PBEsol + Boltzmann transport with a constant mean free path predicts that LaRh3 (space group R-3m, No. 166) (at the r2SCAN equilibrium geometry) (remark: the same calculation in r2SCAN missed its lab check) has an ordinary Hall effect (OHE) coefficient in a weak a-axis magnetic field at 295 K (negative for electrons) of 0.278 ×10⁻¹⁰ m³/C, an ordinary weak-field Hall coefficient at 295 K with the field along the c axis (negative for electron-like carriers) of 0.857 ×10⁻¹⁰ m³/C and an orientationally averaged weak-field ordinary Hall coefficient at 295 K of 0.471 ×10⁻¹⁰ m³/C. HSE06 + Boltzmann transport with a constant mean free path gives CaZnGe (space group P63/mmc, No. 194) (at the r2SCAN equilibrium geometry) (remark: the same calculation in r2SCAN missed its lab check; its Fermi surface is small, so slight doping could change this greatly; the mean Hall coefficient's sign depends on the scattering that is assumed) an ordinary Hall effect (OHE) coefficient in a weak a-axis magnetic field at 295 K (negative for electrons) of -240 ×10⁻¹⁰ m³/C, an ordinary weak-field Hall coefficient at 295 K with the field along the c axis (negative for electron-like carriers) of 363 ×10⁻¹⁰ m³/C and an orientationally averaged weak-field ordinary Hall coefficient at 295 K of -39.2 ×10⁻¹⁰ m³/C. LAK + Boltzmann transport with a constant relaxation time predicts that LiRh2Si2 (space group P4/mbm, No. 127) (at the r2SCAN equilibrium geometry) (remark: the same calculation in r2SCAN missed its lab check on Hall coefficients for a constant mean free path; the mean Hall coefficient's sign depends on the scattering that is assumed) has an ordinary Hall effect (OHE) coefficient in a weak a-axis magnetic field at 295 K (negative for electrons) of 0.695 ×10⁻¹⁰ m³/C, an ordinary weak-field Hall coefficient at 295 K with the field along the c axis (negative for electron-like carriers) of -6.72 ×10⁻¹⁰ m³/C and an orientationally averaged weak-field ordinary Hall coefficient at 295 K of -1.78 ×10⁻¹⁰ m³/C. r2SCAN + Boltzmann transport with a constant mean free path gives LaPdCd (space group P-62m, No. 189) (at the r2SCAN equilibrium geometry) (remark: this method missed its lab check) an ordinary Hall effect (OHE) coefficient in a weak a-axis magnetic field at 295 K (negative for electrons) of -1.12 ×10⁻¹⁰ m³/C, an ordinary weak-field Hall coefficient at 295 K with the field along the c axis (negative for electron-like carriers) of -1.46 ×10⁻¹⁰ m³/C and an orientationally averaged weak-field ordinary Hall coefficient at 295 K of -1.24 ×10⁻¹⁰ m³/C. r2SCAN + Boltzmann transport with a constant relaxation time gives Mg2Pb (space group Pnma) (r2SCAN structure, axes b < a < c) (remark: this method missed its lab check on Hall coefficients for a constant mean free path; a component's sign depends on the scattering that is assumed) an ordinary Hall effect (OHE) coefficient in a weak a-axis magnetic field at 295 K (negative for electrons) of -3.56 ×10⁻¹⁰ m³/C, an initial slope dρ_H/dB of the ordinary Hall resistivity for B ∥ b at 295 K (negative if electron-like) of -19.9 ×10⁻¹⁰ m³/C, an ordinary weak-field Hall coefficient at 295 K with the field along the c axis (negative for electron-like carriers) of -5.83 ×10⁻¹⁰ m³/C and an orientationally averaged weak-field ordinary Hall coefficient at 295 K of -9.78 ×10⁻¹⁰ m³/C. r2SCAN+SOC + Boltzmann transport with a constant mean free path predicts that Pd5In3 (space group Pbam) (r2SCAN structure, axes c < a < b) (remark: the same calculation in r2SCAN missed its lab check; the mean Hall coefficient's sign depends on the scattering that is assumed) has an ordinary Hall effect (OHE) coefficient in a weak a-axis magnetic field at 295 K (negative for electrons) of -2.28 ×10⁻¹⁰ m³/C, an initial slope dρ_H/dB of the ordinary Hall resistivity for B ∥ b at 295 K (negative if electron-like) of -3.64 ×10⁻¹⁰ m³/C, an ordinary weak-field Hall coefficient at 295 K with the field along the c axis (negative for electron-like carriers) of -0.594 ×10⁻¹⁰ m³/C and an orientationally averaged weak-field ordinary Hall coefficient at 295 K of -2.17 ×10⁻¹⁰ m³/C. LAK + Boltzmann transport with a constant mean free path predicts that Ba3Sn5 (space group Cmcm) (r2SCAN structure, axes b < a < c) (remark: the same calculation in r2SCAN missed its lab check) has an ordinary Hall effect (OHE) coefficient in a weak a-axis magnetic field at 295 K (negative for electrons) of 3.54 ×10⁻¹⁰ m³/C, an initial slope dρ_H/dB of the ordinary Hall resistivity for B ∥ b at 295 K (negative if electron-like) of 8.99 ×10⁻¹⁰ m³/C, an ordinary weak-field Hall coefficient at 295 K with the field along the c axis (negative for electron-like carriers) of -1.52 ×10⁻¹⁰ m³/C and an orientationally averaged weak-field ordinary Hall coefficient at 295 K of 3.67 ×10⁻¹⁰ m³/C. HSE06 + Boltzmann transport with a constant mean free path predicts that NbRhSi (space group Pnma, No. 62) (r2SCAN-optimized geometry with lattice parameters b < a < c) (remark: the same calculation in r2SCAN missed its lab check; the mean Hall coefficient's sign depends on the scattering that is assumed) has an ordinary Hall effect (OHE) coefficient in a weak a-axis magnetic field at 295 K (negative for electrons) of 5.27 ×10⁻¹⁰ m³/C, an initial slope dρ_H/dB of the ordinary Hall resistivity for B ∥ b at 295 K (negative if electron-like) of 9.66 ×10⁻¹⁰ m³/C, an ordinary weak-field Hall coefficient at 295 K with the field along the c axis (negative for electron-like carriers) of -6.61 ×10⁻¹⁰ m³/C and an orientationally averaged weak-field ordinary Hall coefficient at 295 K of 2.77 ×10⁻¹⁰ m³/C. r2SCAN+SOC + Boltzmann transport with a constant mean free path gives NaTl (space group P63/mmc, No. 194) (at the r2SCAN equilibrium geometry) (remark: the same calculation in r2SCAN missed its lab check; its Fermi surface is small, so slight doping could change this greatly; so anisotropic that a polycrystal's value can lie far from the mean) an ordinary Hall effect (OHE) coefficient in a weak a-axis magnetic field at 295 K (negative for electrons) of 216 ×10⁻¹⁰ m³/C, an ordinary weak-field Hall coefficient at 295 K with the field along the c axis (negative for electron-like carriers) of -12.7 ×10⁻¹⁰ m³/C and an orientationally averaged weak-field ordinary Hall coefficient at 295 K of 139 ×10⁻¹⁰ m³/C. r2SCAN + Boltzmann transport with a constant relaxation time gives TiBe (space group Pm-3m) (r2SCAN structure) (remark: this method missed its lab check on Hall coefficients for a constant mean free path) a low-field ordinary Hall constant at 295 K (positive if hole-like) of 6.80 ×10⁻¹⁰ m³/C. r2SCAN + Boltzmann transport with a constant mean free path gives LiCaSn (space group P-6m2, No. 187) (at the r2SCAN equilibrium geometry) (remark: this method missed its lab check) an ordinary Hall effect (OHE) coefficient in a weak a-axis magnetic field at 295 K (negative for electrons) of 15.2 ×10⁻¹⁰ m³/C, an ordinary weak-field Hall coefficient at 295 K with the field along the c axis (negative for electron-like carriers) of 14.8 ×10⁻¹⁰ m³/C and an orientationally averaged weak-field ordinary Hall coefficient at 295 K of 15.1 ×10⁻¹⁰ m³/C. r2SCAN + Boltzmann transport with a constant mean free path gives ZrCl (space group R-3m, No. 166) (at the r2SCAN equilibrium geometry) (remark: this method missed its lab check; without dispersion, so weakly bound layers or chains may lie too far apart; the lattice has imaginary phonons at 295 K in one or more functionals; the mean Hall coefficient's sign depends on the scattering that is assumed; so anisotropic that a polycrystal's value can lie far from the mean; numerically unsure, as it hardly conducts in one direction) an ordinary Hall effect (OHE) coefficient in a weak a-axis magnetic field at 295 K (negative for electrons) of -163 ×10⁻¹⁰ m³/C, an ordinary weak-field Hall coefficient at 295 K with the field along the c axis (negative for electron-like carriers) of -26.4 ×10⁻¹⁰ m³/C and an orientationally averaged weak-field ordinary Hall coefficient at 295 K of -117 ×10⁻¹⁰ m³/C. r2SCAN + Boltzmann transport with electron-phonon scattering predicts that D03 LaMg3 (remark: this method missed its lab check on Hall coefficients for a constant mean free path) has a low-field ordinary Hall constant at 295 K (positive if hole-like) of -3.84 ×10⁻¹⁰ m³/C and a phonon-limited Hall mobility μH at 295 K of 19 cm²/Vs. PBEsol + Boltzmann transport with a constant mean free path predicts that rutile NbO2 (at the r2SCAN equilibrium geometry) (remark: the same calculation in r2SCAN missed its lab check; the lattice has imaginary phonons at 295 K in one or more functionals; so anisotropic that a polycrystal's value can lie far from the mean) has an ordinary Hall effect (OHE) coefficient in a weak a-axis magnetic field at 295 K (negative for electrons) of -1.67 ×10⁻¹⁰ m³/C, an ordinary weak-field Hall coefficient at 295 K with the field along the c axis (negative for electron-like carriers) of 0.382 ×10⁻¹⁰ m³/C and an orientationally averaged weak-field ordinary Hall coefficient at 295 K of -0.988 ×10⁻¹⁰ m³/C. r2SCAN+SOC + Boltzmann transport with a constant relaxation time predicts that LaPt2B2C (space group I4/mmm) (r2SCAN structure) (remark: the same calculation in r2SCAN missed its lab check on Hall coefficients for a constant mean free path) has an ordinary Hall effect (OHE) coefficient in a weak a-axis magnetic field at 295 K (negative for electrons) of 0.188 ×10⁻¹⁰ m³/C, an ordinary weak-field Hall coefficient at 295 K with the field along the c axis (negative for electron-like carriers) of -1.56 ×10⁻¹⁰ m³/C and an orientationally averaged weak-field ordinary Hall coefficient at 295 K of -0.395 ×10⁻¹⁰ m³/C. r2SCAN + Boltzmann transport with a constant mean free path predicts that BaPdAs2 (space group Cmcm, No. 63) (relaxed using the r2SCAN functional, c the shortest axis and b the longest) (remark: this method missed its lab check; may not be converged; so anisotropic that a polycrystal's value can lie far from the mean) has an ordinary Hall effect (OHE) coefficient in a weak a-axis magnetic field at 295 K (negative for electrons) of -7.44 ×10⁻¹⁰ m³/C, an initial slope dρ_H/dB of the ordinary Hall resistivity for B ∥ b at 295 K (negative if electron-like) of 2.64 ×10⁻¹⁰ m³/C, an ordinary weak-field Hall coefficient at 295 K with the field along the c axis (negative for electron-like carriers) of 15.6 ×10⁻¹⁰ m³/C and an orientationally averaged weak-field ordinary Hall coefficient at 295 K of 3.62 ×10⁻¹⁰ m³/C. r2SCAN+SOC + Boltzmann transport with a constant mean free path gives HfCd (space group P4/nmm, No. 129) (at the r2SCAN equilibrium geometry) (remark: the same calculation in r2SCAN missed its lab check; a component's sign depends on the scattering that is assumed) an ordinary Hall effect (OHE) coefficient in a weak a-axis magnetic field at 295 K (negative for electrons) of 5.73 ×10⁻¹⁰ m³/C, an ordinary weak-field Hall coefficient at 295 K with the field along the c axis (negative for electron-like carriers) of -1.52 ×10⁻¹⁰ m³/C and an orientationally averaged weak-field ordinary Hall coefficient at 295 K of 3.31 ×10⁻¹⁰ m³/C. LAK + Boltzmann transport with a constant mean free path gives LaAuSn (space group P63mc) (r2SCAN structure) (remark: the same calculation in r2SCAN missed its lab check; its Fermi surface is small, so slight doping could change this greatly) an ordinary Hall effect (OHE) coefficient in a weak a-axis magnetic field at 295 K (negative for electrons) of -38.6 ×10⁻¹⁰ m³/C, an ordinary weak-field Hall coefficient at 295 K with the field along the c axis (negative for electron-like carriers) of 241 ×10⁻¹⁰ m³/C and an orientationally averaged weak-field ordinary Hall coefficient at 295 K of 54.7 ×10⁻¹⁰ m³/C. PBEsol + Boltzmann transport with a constant mean free path predicts that Ta5As4 (space group I4/m, No. 87) (at the r2SCAN equilibrium geometry) (remark: the same calculation in r2SCAN missed its lab check; so anisotropic that a polycrystal's value can lie far from the mean) has an ordinary Hall effect (OHE) coefficient in a weak a-axis magnetic field at 295 K (negative for electrons) of 5.30 ×10⁻¹⁰ m³/C, an ordinary weak-field Hall coefficient at 295 K with the field along the c axis (negative for electron-like carriers) of -25.1 ×10⁻¹⁰ m³/C and an orientationally averaged weak-field ordinary Hall coefficient at 295 K of -4.83 ×10⁻¹⁰ m³/C. HSE06 + Boltzmann transport with a constant mean free path gives YCoGe2 (space group Cmcm, No. 63) (relaxed using the r2SCAN functional, c the shortest axis and b the longest) (remark: the same calculation in r2SCAN missed its lab check; so anisotropic that a polycrystal's value can lie far from the mean) an ordinary Hall effect (OHE) coefficient in a weak a-axis magnetic field at 295 K (negative for electrons) of 1.93 ×10⁻¹⁰ m³/C, an initial slope dρ_H/dB of the ordinary Hall resistivity for B ∥ b at 295 K (negative if electron-like) of 0.621 ×10⁻¹⁰ m³/C, an ordinary weak-field Hall coefficient at 295 K with the field along the c axis (negative for electron-like carriers) of 0.525 ×10⁻¹⁰ m³/C and an orientationally averaged weak-field ordinary Hall coefficient at 295 K of 1.03 ×10⁻¹⁰ m³/C. r2SCAN + Boltzmann transport with a constant mean free path gives Y2Al (space group Pnma, No. 62) (r2SCAN-optimized geometry with lattice parameters b < a < c) (remark: this method missed its lab check; the bands' parts of the mean Hall coefficient nearly cancel, so unequal scattering could change even its sign) an ordinary Hall effect (OHE) coefficient in a weak a-axis magnetic field at 295 K (negative for electrons) of 1.02 ×10⁻¹⁰ m³/C, an initial slope dρ_H/dB of the ordinary Hall resistivity for B ∥ b at 295 K (negative if electron-like) of 4.62 ×10⁻¹⁰ m³/C, an ordinary weak-field Hall coefficient at 295 K with the field along the c axis (negative for electron-like carriers) of -11.5 ×10⁻¹⁰ m³/C and an orientationally averaged weak-field ordinary Hall coefficient at 295 K of -1.94 ×10⁻¹⁰ m³/C. r2SCAN + Boltzmann transport with electron-phonon scattering predicts that CoPdO2 delafossite (remark: this method missed its lab check on Hall coefficients for a constant mean free path; so anisotropic that a polycrystal's value can lie far from the mean; numerically unsure, as it hardly conducts in one direction; may not be converged; the functionals disagree on the Hall coefficient's sign) has an ordinary Hall effect (OHE) coefficient in a weak a-axis magnetic field at 295 K (negative for electrons) of -3.66 ×10⁻¹⁰ m³/C, an ordinary weak-field Hall coefficient at 295 K with the field along the c axis (negative for electron-like carriers) of -0.770 ×10⁻¹⁰ m³/C and an orientationally averaged weak-field ordinary Hall coefficient at 295 K of -2.70 ×10⁻¹⁰ m³/C. PBEsol + Boltzmann transport with a constant relaxation time predicts that La4B4Cl5 (space group C2/m, No. 12) (structure optimized with r2SCAN, axes chosen so that a > c > b) (remark: the same calculation in r2SCAN missed its lab check on Hall coefficients for a constant mean free path; may not be converged; so anisotropic that a polycrystal's value can lie far from the mean; numerically unsure, as it hardly conducts in one direction) has an orientationally averaged weak-field ordinary Hall coefficient at 295 K of 69.7 ×10⁻¹⁰ m³/C. r2SCAN + Boltzmann transport with a constant relaxation time gives Pd3Be (space group Cmcm, No. 63) (r2SCAN-relaxed structure, a < c < b) (remark: this method missed its lab check on Hall coefficients for a constant mean free path) an ordinary Hall effect (OHE) coefficient in a weak a-axis magnetic field at 295 K (negative for electrons) of -1.84 ×10⁻¹⁰ m³/C, an initial slope dρ_H/dB of the ordinary Hall resistivity for B ∥ b at 295 K (negative if electron-like) of -2.33 ×10⁻¹⁰ m³/C, an ordinary weak-field Hall coefficient at 295 K with the field along the c axis (negative for electron-like carriers) of -1.59 ×10⁻¹⁰ m³/C and an orientationally averaged weak-field ordinary Hall coefficient at 295 K of -1.92 ×10⁻¹⁰ m³/C. r2SCAN+SOC + Boltzmann transport with a constant mean free path predicts that Y3Ge5 (space group Fdd2, No. 43) (r2SCAN-relaxed structure, a < c < b) (remark: the same calculation in r2SCAN missed its lab check; a component's sign depends on the scattering that is assumed; so anisotropic that a polycrystal's value can lie far from the mean) has an ordinary Hall effect (OHE) coefficient in a weak a-axis magnetic field at 295 K (negative for electrons) of 6.58 ×10⁻¹⁰ m³/C, an initial slope dρ_H/dB of the ordinary Hall resistivity for B ∥ b at 295 K (negative if electron-like) of 7.51 ×10⁻¹⁰ m³/C, an ordinary weak-field Hall coefficient at 295 K with the field along the c axis (negative for electron-like carriers) of 2.06 ×10⁻¹⁰ m³/C and an orientationally averaged weak-field ordinary Hall coefficient at 295 K of 5.38 ×10⁻¹⁰ m³/C. r2SCAN + Boltzmann transport with a constant relaxation time gives YRu3B2 (space group P6/mmm) (r2SCAN structure) (remark: this method missed its lab check on Hall coefficients for a constant mean free path) an ordinary Hall effect (OHE) coefficient in a weak a-axis magnetic field at 295 K (negative for electrons) of 1.68 ×10⁻¹⁰ m³/C, an ordinary weak-field Hall coefficient at 295 K with the field along the c axis (negative for electron-like carriers) of 0.468 ×10⁻¹⁰ m³/C and an orientationally averaged weak-field ordinary Hall coefficient at 295 K of 1.27 ×10⁻¹⁰ m³/C. r2SCAN+SOC + Boltzmann transport with a constant relaxation time gives LiRuSn4 (space group I4/mcm, No. 140) (at the r2SCAN equilibrium geometry) (remark: the same calculation in r2SCAN missed its lab check on Hall coefficients for a constant mean free path; so anisotropic that a polycrystal's value can lie far from the mean) an ordinary Hall effect (OHE) coefficient in a weak a-axis magnetic field at 295 K (negative for electrons) of 5.32 ×10⁻¹⁰ m³/C, an ordinary weak-field Hall coefficient at 295 K with the field along the c axis (negative for electron-like carriers) of 13.2 ×10⁻¹⁰ m³/C and an orientationally averaged weak-field ordinary Hall coefficient at 295 K of 7.96 ×10⁻¹⁰ m³/C. PBEsol + Boltzmann transport with a constant mean free path predicts that LuPtAs (space group P63/mmc, No. 194) (at the r2SCAN equilibrium geometry) (remark: the same calculation in r2SCAN missed its lab check; so anisotropic that a polycrystal's value can lie far from the mean) has an ordinary Hall effect (OHE) coefficient in a weak a-axis magnetic field at 295 K (negative for electrons) of -3.78 ×10⁻¹⁰ m³/C, an ordinary weak-field Hall coefficient at 295 K with the field along the c axis (negative for electron-like carriers) of 23.5 ×10⁻¹⁰ m³/C and an orientationally averaged weak-field ordinary Hall coefficient at 295 K of 5.31 ×10⁻¹⁰ m³/C. HSE06 + Boltzmann transport with a constant relaxation time gives LaAg2 (space group Imma, No. 74) (structure optimized with r2SCAN, axes chosen so that c > b > a) (remark: the same calculation in r2SCAN missed its lab check on Hall coefficients for a constant mean free path; a component's sign depends on the scattering that is assumed) an ordinary Hall effect (OHE) coefficient in a weak a-axis magnetic field at 295 K (negative for electrons) of -2.86 ×10⁻¹⁰ m³/C, an initial slope dρ_H/dB of the ordinary Hall resistivity for B ∥ b at 295 K (negative if electron-like) of 0.273 ×10⁻¹⁰ m³/C, an ordinary weak-field Hall coefficient at 295 K with the field along the c axis (negative for electron-like carriers) of 1.10 ×10⁻¹⁰ m³/C and an orientationally averaged weak-field ordinary Hall coefficient at 295 K of -0.497 ×10⁻¹⁰ m³/C. r2SCAN+SOC + Boltzmann transport with a constant mean free path predicts that LaNiSb (space group P63/mmc) (r2SCAN structure) (remark: the same calculation in r2SCAN missed its lab check; the mean Hall coefficient's sign depends on the scattering that is assumed; so anisotropic that a polycrystal's value can lie far from the mean) has an ordinary Hall effect (OHE) coefficient in a weak a-axis magnetic field at 295 K (negative for electrons) of -8.15 ×10⁻¹⁰ m³/C, an ordinary weak-field Hall coefficient at 295 K with the field along the c axis (negative for electron-like carriers) of -0.092 ×10⁻¹⁰ m³/C and an orientationally averaged weak-field ordinary Hall coefficient at 295 K of -5.46 ×10⁻¹⁰ m³/C. r2SCAN+SOC + Boltzmann transport with a constant relaxation time predicts that SrIn (space group Fdd2, No. 43) (relaxed using the r2SCAN functional, c the shortest axis and b the longest) (remark: the same calculation in r2SCAN missed its lab check on Hall coefficients for a constant mean free path; its Fermi surface is small, so slight doping could change this greatly; so anisotropic that a polycrystal's value can lie far from the mean) has an ordinary Hall effect (OHE) coefficient in a weak a-axis magnetic field at 295 K (negative for electrons) of -15.7 ×10⁻¹⁰ m³/C, an initial slope dρ_H/dB of the ordinary Hall resistivity for B ∥ b at 295 K (negative if electron-like) of 39.6 ×10⁻¹⁰ m³/C, an ordinary weak-field Hall coefficient at 295 K with the field along the c axis (negative for electron-like carriers) of -69.0 ×10⁻¹⁰ m³/C and an orientationally averaged weak-field ordinary Hall coefficient at 295 K of -15.0 ×10⁻¹⁰ m³/C. r2SCAN+SOC + Boltzmann transport with a constant relaxation time predicts that C15b Laves phase MgCu4Sn (at the r2SCAN equilibrium geometry) (remark: the same calculation in r2SCAN missed its lab check on Hall coefficients for a constant mean free path; the mean Hall coefficient's sign depends on the scattering that is assumed) has a low-field ordinary Hall constant at 295 K (positive if hole-like) of -2.48 ×10⁻¹⁰ m³/C.